Calculated properties

At the DFT (PBEsol) level, Sc₂GaAlO₆ (P6̄m2) (-1.2% biaxial strain in the (11-20) plane) shows a V/N of 10.5 Å^3/atom.

According to PET-OMat-S+D3(BJ) (machine-learned potential), W2Mo2S3Se5 (P3m1) has a V/N of 18.9 Å^3/atom.

At the DFT (PBE) level, ordered KCl₀.₇₅Br₀.₂₅ (Pmmm) (+2.4% biaxial strain in the (010) plane) shows an electron band mass of 0.37 m_e.

At the PET-OMat-S (machine-learned potential) level, AlGa2PAs2 (Imm2) shows a lowest optical phonon frequency at Γ (imaginary shown as negative) of 75.61 cm-1.